First-principles data

Within DSH, Na2LiCu3C6 (space group R32) (on the lattice of Na2LiAu3C6) is found to have a calculated direct gap Eg,dir of 4.822 eV and a median optical excitation energy of 8.665 eV.

Within r2SCAN0, Mg₃Al₂S₆ (space group R3) (using the Mg₃Al₂Se₆ cell parameters) is found to have a calculated direct gap Eg,dir of 4.595 eV.